Simulation summary

monoclinic Mn2K7RbO6 (space group C2/m) by PBE+U => volume 23 A^3/atom
tetragonal V2BiYO8 (space group I-4) by r2SCAN (remark: doubtful: it includes the strain energy of another functional's geometry) => E_form -2.7 eV atom⁻¹
rhombohedral AlB3N2P2 (space group R3m), pressurized to 3 GPa by GFN1-xTB (tight binding) => volume 10 A^3/atom
orthorhombic MoZrPBr (space group Pmm2) by PBE => volume 22 A^3/atom
orthorhombic Cu2NiCo (space group Imm2), +1.5% uniaxial strain parallel to [001] by SevenNet-0 (machine-learned potential) => volume 11 A^3/atom
monoclinic Zn5Hg2CdTe8 (space group Pm) by Stillinger-Weber (force field) (remark: without LO-TO splitting) => highest Γ-point phonon frequency 271 cm-1
tetragonal BaZrO3 (BZO) (space group I4/m) by PBE => average electron effective mass 1.43 m₀
trigonal AlGaN2 (space group P3m1), +2% equibiaxial strain in (0001), other strain components zero by PBEsol => mh* (harmonic average over directions) 0.899 m₀, E_strained − E_unstrained 12.67 meV atom⁻¹, mean in-plane stress σ∥ (positive = tensile) 9.079 GPa